DFT results

We ran HSE06 on an Al-on-Si substitution in α-quartz silica [P3_221] (charge +1, spin 1, about C2 symmetry, nucleus: Al with 4 O at 1.67 to 1.80 Å, part of the defect, 1.8 Å from the atom with the most spin) (remark: HSE06, which gave the structure, may spread the hole too far; the isotropic part lacks core polarization) and found that its aluminum-27 A-tensor principal value closest to zero is -25.2 MHz, its intermediate-magnitude principal value of the ²⁷Al hyperfine tensor is -25.7 MHz and its aluminum-27 A-tensor principal value with the largest magnitude is -27.7 MHz.

We ran PBEsol ΔSCF on r2SCAN+rVV10 geometries on a Cl atom (bonded to Si of the surface) of the adsorbed product of the step MoO2Cl2 → MoO2Cl* + Cl* on bare (100)-oriented silicon surface with asymmetric dimers in a primitive (2×2) pattern (coverage 0.85 per nm²) (remark: its lab check passed, but had no case like this; the product may have lower forms; less sure, as electrons probably drifted into a level that the hole pulls down) and found that its Cl 2p3/2 binding energy (referenced to the vacuum level of the adsorbate-free surface, calibrated to one measured line) is 203.99 eV.

When gaseous GeH2(PMe3) (name: dihydrido(trimethylphosphine)germanium) is calculated with B2GP-PLYP-D3(BJ)//ωB97X-D3(BJ) (remark: not checked against measurements; the ion is at best metastable; a dipole-bound anion wouldn't show in this basis), the adiabatic electron affinity EA_ad (anion fragments into a weakly bound complex) is -0.27 eV.

When the reaction of adsorbed SiF with adsorbed H to give adsorbed HF and adsorbed Si on the Si-terminated (110) surface of Mo3Si is calculated with harmonic transition-state theory on r2SCAN+rVV10//rev-vdW-DF2 (remark: the same calculation in rev-vdW-DF2 missed its lab check on barriers), the log10 of the forward rate coefficient in s⁻¹ per surface site at 200 °C, for unit coverages of the reactants is -6.6, the log10 of the forward rate coefficient in s⁻¹ per surface site at 300 °C, for unit coverages of the reactants is -3.1, the log10 of the forward rate coefficient in s⁻¹ per surface site at 400 °C, for unit coverages of the reactants is -0.6 and the log₁₀(k_−1/s⁻¹), reverse step, per site with θ = 1 for each reacting adsorbate, T = 300 °C is 4.8.

When wurtzite GaN containing 12.5 at.% boron relative to total cations (stress-free, one quasi-random Ga42B6N48 cell) is calculated with r2SCAN+rVV10 (remark: this method missed its lab check), the ordinary component of the high-frequency dielectric tensor, E ⊥ c is 5.36 and the extraordinary component of the high-frequency dielectric tensor, E ∥ c is 5.55.

We ran RPBE//rev-vdW-DF2 on ethylbenzene-covered Ru(10-15) (1.69 nm² cell, PhEt: ethylbenzene) (remark: not checked against measurements) and found that its E_ads per adsorbate at 0.6 nm⁻² (average, negative = bound) is -0.89 eV, its E_ads per adsorbate at 1.2 nm⁻² (average, negative = bound) is -0.57 eV, its E_ads per adsorbate at 1.8 nm⁻² (average, negative = bound) is -0.50 eV and its E_ads per adsorbate at 2.4 nm⁻² (average, negative = bound) is -0.34 eV.

When a Ga atom (with a share of the trapped electrons; neighbours O at 1.85, 1.87 and 1.92 Å; nearest metal In at 2.78 Å; 1.47 Å from the defect) at an O vacancy (charge 0; the missing O was bonded to 1 In, 1 Ga and 1 Zn; nearest metals Ga at 1.5 Å, In at 1.9 Å, Zn at 2.2 Å, Ga at 3.3 Å and Ga at 3.4 Å) in a-InGaZnO4 (low density, 4.75 g/cc) is calculated with HSE06 on r2SCAN geometries (remark: such values missed their lab check; a learned potential made the glass), the nuclear quadrupole coupling constant C_Q of ⁷¹Ga is -12.8 MHz and the quadrupolar asymmetry parameter ηQ is 0.81.

When gaseous Ni(CO)3 is calculated with PBE0-D3(BJ), the dipole moment μ is 0.00 D, the HOMO energy level is -7.44 eV, the computed E_gap (HOMO-LUMO) is 4.66 eV, the vibrational zero-point energy is 62.2 kJ/mol, the standard molar entropy S°_m(298 K) is 357 J/(mol K) and the harmonic wavenumber of the most intense infrared absorption is 2128 cm-1.

When gaseous CrCl4 (name: chromium tetrachloride) is calculated with CCSD(T)//ωB97X-D3(BJ) (remark: not checked against measurements; a large triples correction), the first adiabatic ionization energy is 9.99 eV, the VEA is 3.26 eV and the electron affinity E(optimized neutral) − E(optimized anion) is 3.93 eV.

When gaseous Al(NEt2) (name: (diethylamido)aluminium) is calculated with ωB97X-D3(BJ), the Hirshfeld partial charge on aluminum is 0.14 e and the stockholder (Hirshfeld) charge of the diethylamido ligand is -0.14 e.

We ran HSE06 on r2SCAN+rVV10 geometries on vacancy-compensated Ge-doped zinc-blende Al0.67Sc0.33N (Ge on 6.25% and vacancies on 2.08% of cation sites) (stress-free, one quasi-random Al28Sc16Ge3N48 cell) (remark: not checked against measurements) and found that its relative energy (wurtzite phase = 0) is 104.7 meV per formula unit.

We ran CCSD(T)//PBE0-D3(BJ) on the gas-phase reaction Fe(vtms)(CO)4 → Fe(vtms)(CO)3 + CO (vtms: vinyltrimethylsilane) (remark: a ground state's spin is unsure; a large T1 diagnostic) and found that its bond dissociation energy at 298 K (as an enthalpy) is 124.5 kJ/mol.

When a Ti-on-Ga substitution in GaAs (gallium arsenide) (charge +1, no free-carrier scattering, 1e20 defects/cm³, 300 K, relaxation-time approximation) is calculated with PBEsol (partly with r2SCAN force constants) + T-matrix and Boltzmann transport (remark: the same calculation in r2SCAN missed its lab check on dopants that give free carriers; the defect's scattering is probably a little low; from a small supercell, whose images affect the defect strongly), the phonon frequency at 50% thermal conductivity accumulation is 1.4 THz and the Λph at 50% cumulative κph is 150 nm.

When an O atom (bonded to 1 In, 1 Ga and 1 Zn; 3.26 Å from the defect) at interstitial H (charge -1; as a hydroxyl; nearest metals Ga at 2.4 Å, Zn at 2.6 Å, In at 2.7 Å, In at 2.7 Å and Zn at 3.0 Å) in amorphous InGaZnO_x (In/Ga/Zn molar ratio 1/3/6) is calculated with r²SCAN (remark: such values missed their lab check; a learned potential made the glass; metals trap two of the electrons, and in HSE06 such forms are almost never as stable as charge +1), the ¹⁷O QCC (C_Q) is 4.82 MHz and the quadrupolar asymmetry parameter ηQ is 0.34.

We ran transition-state theory on rev-vdW-DF2//r2SCAN+rVV10 on the reaction O-H* + Ru(tmm)(CO)3 → O-Ru(CO)3(tmm·H)* (Ru(tmm)(CO)3 = tricarbonyl(trimethylenemethane)ruthenium) at a full inhibitor layer of (dimethylamino)trimethylsilane (bound by SiMe3(NMe2) + H* → SiC3H9* + C2H7N; 2.8 per nm²), less one molecule per cell, on Cu2O(100) with 5.6 bridging OH/nm² (model of native copper oxide) (1.43 nm² cell, gas at 10 Pa) (remark: not checked against measurements; the product can fall back, so it assumes a further step that takes 1 s; with estimated vibrations) and found that its log10(r_net / s⁻¹) per site at 150 °C, competing reactions neglected is -17.9, its log10(r_net / s⁻¹) per site at 250 °C, competing reactions neglected is -17.1 and its log10(r_net / s⁻¹) per site at 350 °C, competing reactions neglected is -16.6.

We ran RPBE on a substitutional Y atom in Ni (nickel) and found that its local magnetic moment on the solute atom is -0.1 Bohr magnetons and its defect-induced change in total magnetic moment is -3.3 Bohr magnetons.

We ran RPBE//r2SCAN+rVV10 on the reaction C2H2(g) → C2H2* (addition to dangling bonds; one C atom bonds to each site) at neighbouring atoms of two dimers in one row (bare Ge and bare Ge) on clean Si(001)-2×1 (2.36 nm² cell) (remark: not checked against measurements; a state with two lone dangling bonds may have a lower, spin-polarized form) and found that its reaction energy relative to the separated reactants is -1.09 eV.

We ran ωB97M-V/C-PCM//B3LYP-D4 with no outer waters and a literature proton hydration energy on the aqueous half-reaction [CrF(H2O)5]²⁺ + e⁻ ⇌ [CrF(H2O)5]⁺ (remark: the same calculation in ωB97M-V/SMD missed its lab check) and found that its standard redox potential (vs. SHE) is 0.44 V.

We ran rev-vdW-DF2//r2SCAN+rVV10 on the etch reaction 1/2 Y2O3(s) + 3 HCl(g) + pyridine(g) → YCl3(py)(g) + 1.5 H2O(g) (py = pyridine) of bulk solid phase of Y2O3 [Ia-3] (remark: only r2SCAN+rVV10 has a lab check's verdict) and found that its overall reaction energy, normalised to the number of atoms removed is -0.44 eV.

When AlN(10-10), with one OH on each top Al and one H on each top N, after adsorbing 4.3 HCl per nm² (0.93 nm² cell) is calculated with r2SCAN+rVV10 (remark: a rebuilt layer, which a real surface needn't reach; from a provisional projection; the starting surface has a lower form), the avg. ICOHP (N–Al back bonds, intact), before modification, surface N binding 1 added H is -5.66 eV and the final-state average ICOHP of the unbroken back bonds to Al of surface N atoms having 1 added H neighbours is -5.47 eV.

We ran ωB97M-V//ωB97X-D3(BJ) on the gas-phase dissociative electron attachment e⁻ + Nb(NtBu)Cl → Nb(NtBu) + Cl⁻ (remark: not checked against measurements) and found that its thermodynamic threshold (T = 0 K) is 1.21 eV.

When the first transition state for H3PO4-assisted hydrolysis of the Si–N bond in Si(NH2)3-N(CH3)2 (SiCN cluster model) in aqueous solution (3 further explicit waters, etchant at 1 mol/L, associative path; at this point: Si-O forms and H transfer) is calculated with ωB97M-V/SMD//B3LYP-D4, the WBI(Si–N_leaving) is 0.51, the IAO partial charge of the central Si is 1.71 e, the q_IAO(leaving N) is -0.49 e and the Si-O Wiberg bond order (forming bond) is 0.18.

When Al(CH3)F2* → AlF2* + CH3* on Mo(111) is calculated with rev-vdW-DF2 (remark: this method missed its lab check), the activation barrier relative to the adsorbed reactant is 0.61 eV and the transition-state energy relative to the gas-phase reactant is -2.41 eV.

We ran r²SCAN on a Ga atom (bonded to 4 O; 2.35 Å from the defect) at interstitial H (charge -1; as a hydroxyl; nearest metals Ga at 2.4 Å, Ga at 2.5 Å, In at 2.7 Å, In at 2.7 Å and Ga at 2.7 Å) in In-Ga-O in the amorphous phase (In:Ga at. ratio 1:1) (remark: such values missed their lab check; a learned potential made the glass; metals trap two of the electrons, and in HSE06 such forms are almost never as stable as charge +1; includes a lasting rearrangement of the glass) and found that its nuclear quadrupole coupling constant C_Q of ⁷¹Ga is 26.4 MHz and its quadrupolar asymmetry parameter ηQ is 0.79.

We ran ωB97M-V//ωB97X-D3(BJ) on the gas-phase ion-pair formation e⁻ + SiCl2(CO) → SiCl(CO)⁺ + Cl⁻ + e⁻ (remark: not checked against measurements) and found that its thermodynamic threshold (T = 0 K) is 7.68 eV.

We ran r2SCAN+rVV10 on Pca2₁ Hf0.5Zr0.5O2 with 6.25% Mg on cation sites, compensated by vacancies on 3.12% of O sites (stress-free, one quasi-random Hf15Zr15Mg2O62 cell) and found that its cell volume normalized per cation site is 33.43 Å3 and its mean polar displacement of the anions from their fluorite sites is 0.244 Å.

We ran RPBE at r2SCAN's lattice on a native O interstitial paired with a Zr-on-Ga substitution in beta-gallium(III) oxide [C2/m] (charge +1, at a 6-fold site of Ga and a 3-fold site of O, C1 symmetry) (remark: the structure may be metastable in r2SCAN) and found that its oxygen–oxygen bond distance in the defect centre (cell of 80 sites, Brillouin zone sampled at one point) is 1.548 Å.

We ran r2SCAN+rVV10 on a substrate-free HfO2 film with a thickness of 8 cation layers, cut parallel to the (011) plane of the polar Pca21 crystal (polar axis c, with 1 H2O taken up on each face and 1 × (H⁺ taken off on the positive face and H⁺ added on the negative face) per 37 Å² cell) (remark: not checked against measurements) and found that its cation layer 7–8 spacing (numbering from the +P face) is 1.639 Å.

We ran harmonic transition-state theory on RPBE//rev-vdW-DF2 on *RhF6 + *Al → *RhF5 + *AlF on Rh(111) (remark: the barrier may be too low, as DFT didn't follow the whole path; a lower minimum lies just before the saddle) and found that its log10 of the forward rate coefficient in s⁻¹ per surface site at 200 °C, for unit coverages of the reactants is 8.5, its log10 of the forward rate coefficient in s⁻¹ per surface site at 300 °C, for unit coverages of the reactants is 9.3 and its log10 of the forward rate coefficient in s⁻¹ per surface site at 400 °C, for unit coverages of the reactants is 9.8.

When the isolated neutral Ti–Zr diatomic system (lowest electronic state found, classical scattering by the repulsive part of the potential, by centre-of-mass energy) is calculated with scalar-relativistic PBE0 (remark: not checked against measurements), the transport cross section at 100 eV is 3.86 Å², the transport cross section at 300 eV is 2.43 Å², the transport cross section at 1000 eV is 1.31 Å² and the transport cross section at 3000 eV is 0.646 Å².

When tetragonal (P42/nmc) HfO2 with Ba on 9.38% of the cation sites and compensating vacancies on 4.69% of the O sites (stress-free, one quasi-random Hf29Ba3O61 cell) is calculated with r2SCAN+rVV10 (remark: the tetragonal cell is distorted, and is tetragonal only on average), the average Born effective charge of Ba is 2.83 e, the average Born effective charge of Hf is 5.17 e and the average Born effective charge of O is -2.60 e.

When the reaction Hf(NMe2)4 → Hf(NMe2)3* + NMe2* (Hf(NMe2)4 = tetrakis(dimethylamido)hafnium) at a full inhibitor layer of butylamine (bound by BuNH2 → C4H10N* + ½ H2; 6.1 per nm²) on pristine W(110) (1.48 nm² cell, gas at 10 Pa) is calculated with transition-state theory on rev-vdW-DF2//r2SCAN+rVV10 (remark: not checked against measurements; a surface atom is drawn up, over an unknown barrier; from a constrained structure, not a true saddle; the final products' energy is unknown; with estimated vibrations), the log10(r_net / s⁻¹) per site at 150 °C, competing reactions neglected is -117.6, the log10(r_net / s⁻¹) per site at 250 °C, competing reactions neglected is -96.5 and the log10(r_net / s⁻¹) per site at 350 °C, competing reactions neglected is -82.1.